Calculated properties

Q: What does PBEsol+DMFT give for CrHfPt6 (P4/mmm)?
A: The largest persistent d-electron local moment in the paramagnet is 3.768 Bohr magnetons and the max. instantaneous d moment is 3.954 Bohr magnetons.